Compound	Symmetry	System	Theory	Remark	Result
RhSi	Pnma	-	RPBE//rev-vdW-DF2	not checked against measurements	harmonic-level free energy change on formation from the elements at 200 °C -0.793 eV atom⁻¹; harmonic-level free energy change on formation from the elements at 300 °C -0.793 eV atom⁻¹; harmonic-level free energy change on formation from the elements at 400 °C -0.793 eV atom⁻¹
melt-quenched amorphous InGaZnO4 (quench rate 3 K/ps)	-	O atom (bonded to 2 In, 1 Ga and 1 Zn at 1.86 to 2.30 Å), pristine, quenched model 7	r²SCAN	such values missed their lab check; a learned potential made the glass	C_Q(¹⁷O) -2.12 MHz; electric field gradient asymmetry parameter 0.85
MnP-type NiSi(010) roughened by a compact island of about half a monolayer of its own atoms	-	surface cell area 114 Å²	r²SCAN + Boltzmann transport	this method missed its lab check on pure metals	1 − p, with p the Fuchs specularity parameter (0 for specular reflection) 0.838; Δρ·d per surface, thick-film limit, averaged over current directions 18.17 μΩ cm nm; thickness-normalised excess resistivity Δρ·d for one surface of a thick film, current in the [100] direction 13.71 μΩ cm nm; thickness-normalised excess resistivity Δρ·d for one surface of a thick film, current in the [001] direction 22.64 μΩ cm nm
Al adatom overlayer on Ni(111)	-	surface cell area 0.85 nm²	rev-vdW-DF2	-	φ (coverage 14.2 nm⁻²) 4.59 eV; φ (coverage 15.3 nm⁻²) 4.45 eV; mean atoms-in-molecules (Bader) net charge per adsorbate at 15.3 per square nanometre 0.60 e; φ (coverage 18.9 nm⁻²) 4.23 eV
B2 Ta3	P4/mbm	-	r²SCAN with spin–orbit coupling	not checked against measurements	ρ₀λ product along a (constant mean free path approximation) 18.8 ×10⁻¹⁶ Ω m²; (ρ₀λ)_c, constant mean free path 11.5 ×10⁻¹⁶ Ω m²; directionally averaged resistivity–mean free path product, constant-λ approximation 15.5 ×10⁻¹⁶ Ω m²
SiH2(NEt2)2 adsorbed on hydroxylated monoclinic ZrO2(-111), with 4.5 bridging OH per nm²	-	coverage 0.75 per nm², intact	HSE06-D3//r²SCAN+rVV10	not checked against measurements; a bond of the surface opens	energy of adsorption, negative when adsorption is favorable -2.27 eV
CH4* → CH3* + H* on Ir(111) at a CH3 precoverage of 7.8 nm⁻²	-	surface cell area 1.03 nm²	harmonic transition-state theory on rev-vdW-DF2	this method missed its lab check on clean surfaces' barriers; the barrier may be too high, as the path starts above the reactants' lowest state	log10 of the forward rate constant in s⁻¹ at 200 °C -8.9; log10 of the forward rate constant in s⁻¹ at 300 °C -5.8; log10 of the forward rate constant in s⁻¹ at 400 °C -3.6; log10(k_rev/s⁻¹) at 300 °C, per site at unit coverages 7.7; common logarithm of the reaction probability per surface collision from the gas phase at 300 °C, layer blocking not included -17.4
S substituting for Al at the IrAl(110)/Ta-terminated WC-type TaN(0001) coincidence interface	-	1.14 nm² of interface per solute atom, surface cell ratio 9:16, relative rotation 5.9°, residual TaN strain -0.4% / -4.2%	RPBE	the same calculation in r2SCAN missed its lab check; an idealized interface, with no sites tried inside the TaN; the conductor would break within itself first	Δ(2γ_int) per solute atom in the Rice-Wang model, solute on the TaN fracture surface (negative = embrittling) -2.71 eV
one Bi atom on free-standing graphene with a six-atom hole (one ring)	-	-	HSE06+rVV10 on r²SCAN+rVV10 geometries	the same calculation in r2SCAN+rVV10 missed its lab check	E_b at the lowest-energy site, relative to the free atom (positive = bound) 5.70 eV; relative energy of the deepest site (zero: adatom on pristine sheet) -5.51 eV
Ti(OiPr)4 adsorbed on hydroxylated bixbyite Y2O3(111), with 3.1 bridging OH per nm²	-	not dissociated, surface concentration 0.52E14 cm-2	r²SCAN+rVV10	-	shortest interfacial O-Y bond, adsorbate O to substrate Y 2.42 Å; shortest interfacial Ti-O bond, adsorbate Ti to substrate O 1.90 Å; largest Ti-O bond length change upon adsorption 0.130 Å; largest C-O bond length change upon adsorption 0.022 Å
NH2/NH3-terminated AlN(0001), with NH2 on 3/4 and NH3 on 1/4 of the topmost Al atoms	-	reaction N-H* + RuCpEt(CO)2 → N-Ru(C5H5)(CO)2* + C2H6 (RuCpEt(CO)2 = dicarbonyl(cyclopentadienyl)(ethyl)ruthenium), 1.00 nm² supercell, gas pressure 10 Pa	transition-state theory on optB88-vdW//r²SCAN+rVV10	r2SCAN+rVV10 missed its lab check on sticking probabilities; a lower path may exist; the polar slab has an unscreened field; with estimated vibrations	lg(k/s⁻¹) for the reaction starting from the adsorbed state, 250 °C -12.4
gas-phase reaction PtO2 → Pt + O2	-	-	transition-state theory on CCSD(T)//PBE0-D3(BJ) with Lindemann falloff	the same calculation in ωB97M-V missed its lab check on main-group rates	log10 of the rate constant in s⁻¹ at 300 °C in 100 Pa of N2 -25.9
oxygen vacancy with 2 incorporated fluorine atoms near the interface of amorphous Al2O3 on amorphous SiO2	-	1.2 Å into the a-Al2O3 from interface 1	HSE	one site in one model; includes a wider rearrangement of the stack; not checked against measurements	binding energy of 2 F atoms relative to separate interstitials 5.1 Å into amorphous Al2O3 (positive if bound), Fermi level at the amorphous Al2O3 conduction-band edge -0.60 eV
wet-etch step in which aqueous F⁻ breaks the Ge-H bond of the germanium model cluster GeH(GeH3)F-H	-	extra explicit waters: 3, etchant: 1 M, mechanism: associative	PBE0-D3(BJ)/SMD//B3LYP-D4	this method missed its lab check	complexation free energy at 25 °C (reactant complex minus separated reactants) 36.9 kJ mol⁻¹; Gibbs free energy of the intermediate (adduct) relative to the separated reactants at 25 °C 24.4 kJ mol⁻¹; Gibbs free energy of TS2 (Ge–H bond cleavage with H transfer) relative to the separated reactants at 25 °C 154.8 kJ mol⁻¹; Gibbs free energy of the product complex relative to the separated reactants at 25 °C 9.6 kJ mol⁻¹
otherwise H-terminated Si(110)	-	reaction SiH3* + H* → SiH2* + H2(g) (elimination from an adsorbed fragment; the group's H leaves with the other site's H) at two bonded surface atoms (Si-SiH3 and Si-H), 1.25 nm² surface cell	HSE06-D3(BJ)//r²SCAN+rVV10 with a ωB97M-V cluster correction	not checked against measurements; the path's product lies well above the lowest	reaction energy to the separated products 2.81 eV; ΔE_rxn (adsorbed products, before desorption) 2.74 eV; desorption energy of the volatile product 0.06 eV
acetic acid adsorbed on dried amorphous SiO2, with strained, exposed Si and 1.4 free OH per nm²	-	coverage 0.69 per nm², intact	ωB97M-V//r²SCAN+rVV10	the same calculation in r2SCAN+rVV10 missed its lab check; one small patch, and a learned potential made the glass; the surface is metastable, as it has a lower form; at best metastable, as a reacted form is lower in r2SCAN+rVV10	energy of adsorption, negative when adsorption is favorable -1.42 eV
initially bare a-HfO2 with 7.5 HF adsorbed per nm²	-	1.20 nm² surface cell	r²SCAN+rVV10	a rebuilt layer, which a real surface needn't reach; one patch of a glass that a learned potential made	valence band maximum of the slab's upper half relative to vacuum -7.44 eV; conduction band minimum of the slab's upper half relative to vacuum -2.97 eV
Si-terminated tetragonal WSi2(112) surface with one Si atom at 0.5 Å depth replaced by In	-	-	BEEF-vdW on rescaled rev-vdW-DF2 geometries	the same calculation in rev-vdW-DF2 missed its lab check on pure metals	In-on-Si defect formation energy E_f (chemical potentials: gas-phase InH3 − 3/2 H2 for In, elemental solid for Si) -1.67 eV; E_segr from a like site at 4.4 Å depth to this site (negative if exothermic) -2.25 eV
bare Mo(110) slab	-	reaction MoO2Cl2 → MoO2Cl* + Cl* at a full inhibitor layer of N,N-dimethylaniline (bound by PhNMe2 → C8H10N* + ½ H2; 2.0 per nm²), less one molecule per cell,, 1.54 nm² supercell, gas pressure 10 Pa	transition-state theory on r²SCAN+rVV10	not checked against measurements; a lower path may exist; from a constrained structure, not a true saddle; its electronic state is in doubt; the top may be a constrained point on the way into the layer; with estimated vibrations	common logarithm of the net per-site reaction rate in s⁻¹ at 250 °C, competition from other reactions ignored -24.1; common logarithm of the net per-site reaction rate in s⁻¹ at 400 °C, competition from other reactions ignored -15.6; common logarithm of the net per-site reaction rate in s⁻¹ at 550 °C, competition from other reactions ignored -10.3
one platinum atom incorporated on the cobalt sublattice of CoSi at 4.3 Å below the Co/Si-terminated (100) face	-	-	RPBE on rescaled rev-vdW-DF2 geometries	the same calculation in rev-vdW-DF2 missed its lab check on pure metals; the clean slab may be magnetic	formation energy of substitutional Pt on the Co site, referenced to solid Pt and ferromagnetic solid Co 0.53 eV
bare Co(0001) slab	-	reaction Ru(C6H6)(chd) → Ru(chd)* + C6H6* (Ru(C6H6)(chd) = (benzene)(1,3-cyclohexadiene)ruthenium), 0.84 nm² supercell	r²SCAN+rVV10	this method missed its lab check on barriers; a higher saddle may lie on the way; crowded by its periodic images; the saddle may be that of another motion	saddle-point energy relative to the isolated reactants -1.55 eV
reaction Ti(N(CH3)2)4* → Ti(CH3NCH2)(N(CH3)2)3* + H* on Si-terminated C54-TiSi2(111) precovered with 17.6 Ti per nm²	-	surface cell area 1.82 nm²	rev-vdW-DF2	the barrier may be too high, as the path starts above the reactants' lowest state; the program warned about an electronic state	d_TS(C-H), breaking bond 1.35 Å; modulus of the imaginary harmonic frequency of the transition structure on a rigid slab 566 cm-1; transition-state net Bader charge of the adsorbate -1.64 e; ZPE(TS) − ZPE(reactant state) -0.16 eV
indium gallium oxide (amorphous, 2 In per 1 Ga)	-	12 non-hydroxyl O atoms (those within 4 Å of the defect) at interstitial H (charge -1; as a hydroxyl; nearest metals Ga at 2.4 Å, In at 2.5 Å, Ga at 2.6 Å, In at 2.6 Å and In at 2.7 Å)	r²SCAN	not checked against measurements; a learned potential made the glass; metals trap two of the electrons, and in HSE06 such forms are almost never as stable as charge +1; without the cell's charged background, about 0.2 eV higher per unit of positive charge	site-averaged initial-state O 1s CLBE shift relative to the same sites without the defect 0.04 eV
gas-phase reaction BHF2 → BF + HF	-	-	RPBE//PBE0-D3(BJ)	not checked against measurements	molar reaction enthalpy at 298 K 345.1 kJ mol⁻¹